An ordered monolayer of the thiol C8H18S (R-SH → RS* + ½ H2, R = octyl) on bare (100)-oriented ZrN surface (4.77 molecules per nm², 1 per cell) was studied in optB88-vdW on rev-vdW-DF2 geometries (remark: not checked against measurements; noisy by about 0.05 eV), where its bare-substrate work function equals 2.71 eV.
Na incorporated on the Mo sublattice in hexagonal MoTe2 was studied in HSE06 (remark: a further charge may be stable), where its upper limit of the stable charge-state range equals 0.00 e.
Au incorporated on the Hf sublattice in HfZrO4 [No. 7] (net spin 1 μB at charge 0 and 0 μB at charge -1) was studied in r2SCAN, where its mass-weighted structural difference ΔQ = (Σ m_i ΔR_i²)^½ between charge states 0 and -1 equals 3.31 amu^½ Å and its maximum displacement of any atom between the q = 0 and q = -1 geometries equals 0.43 Å.
SiHCl2(ads) on NbSi2(10-12) (Si-term., 3.9 N(CH3)2/nm² preadsorbed) (1.53 nm² cell) was studied in r²SCAN+rVV10//rev-vdW-DF2 (remark: the same calculation in rev-vdW-DF2 missed its lab check on clean surfaces; the surface itself rearranges; the layer rearranges into a higher form than its reference, and a lower one may exist), where its formation energy (gas-phase references: HCl, SiH4, H2) equals -1.75 eV and its adsorption energy relative to that on the clean surface (positive = destabilized) equals 0.83 eV.
Within ωB97X-D3(BJ), the initial complex of TaH(CH3)3Cl with AlH3 on the gas-phase ligand-exchange pathway to TaH2(CH3)3 + AlH2Cl (singlet) is found to have an Al–Cl distance (bond formed in the reaction) of 4.02 Å and a Mayer bond order of the Al–Cl bond formed in the reaction of 0.00.
Within TASK, N on O's site near the interface of Al2O3 on GaN(0001) (1.1 Å into the amorphous Al2O3 from interface 2, the N face, (000-1), of GaN against Al2O3, at a site bonded to 3 Al) (remark: one site in one model; shallow levels aren't counted) is found to have an equilibrium trap charge state with the Fermi level at E_v of GaN of 0.00 e and a most stable defect charge when the Fermi energy is at the bottom of the GaN conduction band of -1 e.
Sn on Si's site next to interstitial F in diamond cubic Si [Fd-3m] (net spin 1 μB at charge 0 and 0 μB at charge -1, in a metastable form at charge 0) was studied in r2SCAN (remark: one charge is never the lowest (negative U); such energies were too low in their lab check), where its E_em^vert (e⁻ capture, initial q = 0) equals 0.53 eV and its vertical valence-band-to-defect transition energy, initial charge 0 equals 0.25 eV.
Within PBEsol (partly with r²SCAN force constants) + T-matrix, Ca on Si's site in 3C-SiC [F-43m] (charge -1, 1 unpaired electron) (remark: not checked against measurements; the defect's scattering is probably a little low; a charged defect's resonance can depend on the cell's size; leaves out scattering by the defect's spin or reorientation; from a small supercell, whose images affect the defect strongly; sensitive to a small gap between the defect's levels) is found to have a lowest phonon scattering resonance frequency (sharp or broad) from phase-shift analysis of 2.6 THz.
A surface O atom (bonded to H and Ga, and to Al of the adsorbate; donating an H bond to O; level with the adsorbate-free surface's top heavy atom; one of 2 alike) beside the adsorbed product of the step O-H* + AlMe3 → O-AlMe2* + CH4 on GaN(0001), with OH on three in four of the top Ga atoms and H2O on the rest (coverage 0.95 per nm²) was studied in r²SCAN on r²SCAN+rVV10 geometries (remark: the slab has an unscreened polarization field; the surface is metastable, as it has a lower form; the product may have lower forms), where its ground-state Bader charge of O equals -1.44 e, its O Bader charge (core-hole state, incl. hole charge) equals -0.88 e and its highest minus lowest initial-state O 1s core-level shift (CLS) among like atoms equals 0.17 eV.
An O atom (bonded to 1 Ga and 2 Zn; 3.33 Å from the defect) at an O vacancy (charge +2; the missing O was bonded to 2 Ga and 1 Zn; nearest metals Zn at 2.8 Å, Ga at 2.9 Å, Ga at 3.0 Å, Zn at 3.0 Å and Ga at 3.3 Å) in amorphous GaZnO_x (Ga/Zn = 1/2) was studied in r2SCAN (remark: such values missed their lab check; a learned potential made the glass; includes a lasting rearrangement of the glass), where its C_Q(¹⁷O) equals 3.37 MHz and its asymmetry parameter η of the electric field gradient tensor equals 0.42.
Pca2₁ HfO2 with Sc on 6.25% and V on 6.25% of the cation sites (stress-free, one quasi-random Hf28Sc2V2O64 cell) was studied in r2SCAN (remark: not checked against measurements), where its computed band-gap energy (counting any defect levels) equals 2.11 eV.
gaseous B(NH2)(NHtBu)2 (name: aminobis(tert-butylamino)borane) was studied in PBE0-D3(BJ)//ωB97X-D3(BJ) (remark: not checked against measurements), where its AIE equals 7.41 eV.
Within PBEsol ΔSCF on r²SCAN+rVV10 geometries, a surface Ti atom (bonded to 6 O; 1.5 Å below the adsorbate-free surface's top heavy atom; Ti-O 1.81 to 2.16 Å) beside intact adsorbed ZrCl4 on hydroxylated anatase TiO2(001), with 4.7 terminal OH per nm² (coverage 0.78 per nm²) (remark: its lab check passed, but had no case like this; the real surface's full reconstruction is left out; less sure, as electrons probably drifted into a level that the hole pulls down; less sure for a transition metal in a compound) is found to have a Ti 2p3/2 core-level shift with respect to the substrate line of -0.26 eV.
Within RPBE//rev-vdW-DF2, the reaction SiHF* → SiF* + H* on Si-terminated HfSi(210) (axes b < c < a) (remark: not checked against measurements) is found to have a surface reaction energy ΔE, each adsorbate in its own cell of 0.40 eV.
Br at an interstitial site in TiAlN2 [No. 141] (Br takes a site of N and pushes that atom out, under 1 bar each of HBr and H2, if no compound forms) was studied in r²SCAN+rVV10 on rescaled r²SCAN geometries (remark: not checked against measurements; the small cell strains the interstitial, raising its energy), where its common logarithm of the equilibrium Br-to-host atom ratio in solid solution at 100 °C equals -146.8, its common logarithm of the equilibrium Br-to-host atom ratio in solid solution at 400 °C equals -83.8 and its common logarithm of the equilibrium Br-to-host atom ratio in solid solution at 800 °C equals -54.5.
Randomly distributed Si vacancies in TiSi [No. 62] (3.1 per 100 lattice sites, or 6% of the Si sites, begun with parallel moments) was studied in LDA on PBEsol geometries (remark: relaxed without spin), where its electronic density of states at the Fermi energy, N(E_F) equals 0.56 states/(eV atom).
diffusion of subsurface F toward the Si-terminated Mo3Si(110) surface (the most weakly bound atom of an adsorbed layer of 10.3 F atoms/nm² (7 per cell), with the others left on the surface, from its most stable site 2.15 to 4.3 Å deep to that up to 2.15 Å deep) was studied in rev-vdW-DF2 (remark: not checked against measurements), where its overall activation barrier E_a (not ZPE-corrected) equals 0.28 eV, its ZPE correction to the activation energy equals -0.01 eV and its pre-exp. factor (300 °C) equals 6e+12 s⁻¹.
Within HSE06+D3(BJ), the H interstitial near the amorphous SiO2/monolayer MoS2 interface (0.4 Å into the monolayer MoS2 from interface 2, bonded to 1 O at charge +1, bonded to 1 S at charge -1) (remark: one site in one model; includes a wider rearrangement of the stack; this method missed its lab check) is found to have a CTL (+1/-1) referenced to the VBM of single-layer MoS2 of 1.89 eV, a (+1/-1) charge transition level relative to the monolayer MoS2 CBM, measured downward of 0.23 eV, a trap energy E_T − E_V for the +1/-1 transition, with respect to the a-SiO2 valence band of 4.67 eV and an E_C − E_t (+1/-1, a-SiO2) of 2.81 eV.
the SnF3(OH2) + F⁺ + 2e⁻ channel in the electron ionization of gas-phase SnF4(OH2) was studied in CCSD(T)//ωB97X-D3(BJ) (remark: not checked against measurements), where its thermochemical threshold E_th(0 K) equals 22.20 eV.
Mn substituting for Al at the Σ7 (321)[-111] symmetric tilt grain boundary in CsCl-type NiAl (one solute atom per 0.92 nm²) was studied in r2SCAN (remark: not checked against measurements), where its free-surface minus interface segregation energy per solute atom (Rice-Wang, negative = embrittling), with the most stable site on either fracture surface equals 0.18 eV, its areal change in separation energy caused by the solute, for the most favorable site on either fracture surface equals 0.03 J/m2 and its free surface segregation energy E_seg (bulk NiAl substitutional reference, solute in its lowest-energy site on either fracture surface, exothermic negative) equals -0.05 eV.
Within HSE06 on r²SCAN geometries, an O atom (bonded to 1 In and 3 Zn; 3.02 Å from the defect) at an O vacancy holding one H (charge +1; as H on metal; the missing O was bonded to 2 In and 2 Zn; nearest metals Zn at 2.0 Å, Zn at 2.0 Å, In at 2.2 Å, In at 2.9 Å and Zn at 3.2 Å) in amorphous In-Zn oxide (In:Zn = 1:5) (remark: such values missed their lab check; a learned potential made the glass) is found to have a C_Q(¹⁷O) of 2.58 MHz.
Within RPBE//rev-vdW-DF2, the reaction CCCHCHCO* → CCHCHCC* + O* on Rh(100) (remark: not checked against measurements) is found to have a surface reaction energy ΔE, each adsorbate in its own cell of 0.42 eV.
The reaction As-As + H2 → As-H + H-As of one molecule with one As-As bond in amorphous As2Se3 network (at one 2.54 Å bond picked as typical, with the attacked As bonded to 2 Se and 1 As, and the leaving As to 2 Se and 1 As at angles of 86° and 96° to the bond) was studied in rev-vdW-DF2 on r²SCAN+rVV10 geometries (remark: barely checked against measurements; a learned potential made the glass; probably about 0.2 eV too low, to judge by coupled cluster on molecules), where its TS energy (relative to the isolated molecule and bare glass) equals 1.63 eV and its activation energy relative to the molecule's lowest-energy state next to the bond equals 1.46 eV.
Within rev-vdW-DF2, an ordered monolayer of the sulfonic acid C6H6O3S (R-SO3H → RSO3* + ½ H2, R = phenyl) on bare (100)-oriented TiN surface (3.2 molecules per nm², 2 per cell) (remark: not checked against measurements) is found to have a reaction energy per molecule relative to the uncoated surface and gas-phase molecules (negative = favorable) of -2.99 eV, an areal reaction energy ΔE/A (uncoated surface and gas as reference, ΔE < 0 favorable) of -9.6 eV/nm² and a bare-substrate work function of 3.18 eV.